Task: estimate the r²SCAN+rVV10 result for a substrate-free Hf$_{0.5}$Zr$_{0.5}$O$_{2}$ film with a thickness of 8 cation layers, cut parallel to the (011) plane of the polar Pca21 crystal (polar c axis, alternating Hf and Zr planes, 1×2 supercell, 1 OH⁻ adsorbed on the positive surface and 1 H⁺ on the negative surface per 75 Å² cell) (remark: not checked against measurements).
Answer: mid-film cation–anion polar displacement (in-plane magnitude) 0.176 Å